Computed values

Compound  Space group  Theory  Δn(285 nm)  Real part of the complex refractive index at 285 nm  Theoretical absorption onset offset E<sub>onset</sub> − E<sub>g</sub> [eV]
LiTaMoO<sub>6</sub>  Pbcn, No. 60  an independent-particle absorption spectrum (r2SCAN, shifted to G0W0's gap)  0.420  2.90  0.12